Simulation summary

Al2PdZr2(100) in P4/mbm (film thickness 16.2 Å) was studied in r2SCAN, where its work function equals 3.46 eV.
Within HISS, a nanosheet of Hf2SSe3 in Pmn2_1 (layer count 1) is found to have an ionization potential (IP) of 6.55 eV.
Li substituting for Mg (site 3 of 5) in Mg15Sc in P-6m2 (1 in 45) was studied in LDA (remark: doubtful: it includes the strain energy of another functional's geometry), where its substitutional energy equals 0.03 eV.
Within HSEsol, Al3InAsSb3(010) in Cm (film thickness 10.8 Å) is found to have an EA of 4.18 eV.
Within PBEsol, the neutral point defect v_{Al} in AlAgSiTe4 in I-4 (35-atom supercell) is found to have a calculated largest gap near EF of 0.232 eV and a calculated highest occupied to lowest unoccupied eigenvalue gap of 0.000 eV.
Within v2-sregTM, the point defect Hg_{In} in AlGaInN3 in Cc (1 in every 6 substituted) is found to have a total magnetization of the cell of 0.999 μB and a max. atomic spin moment ms of 0.367 μB.
The point defect Ga_{Pt} (next to 6 Se) in PtSeTe in C2/m (1 in every 12 substituted) was studied in r²SCAN+D3(BJ)-ATM, where its N(E) within ~0.4 eV of EF equals 0.251 states/eV per atom.
Mn2Co4PbSb in P4/mmm was studied in SevenNet-0 (machine-learned potential), where its E_mix (ref. MnCo2Pb and MnCo2Sb, both Fm-3m) equals 2.253 meV atom⁻¹.